Ca2AgCd (space group P4/mmm) / r²SCAN / product of resistivity and electron mean free path along the c direction 10.54 10⁻¹⁶ Ω m²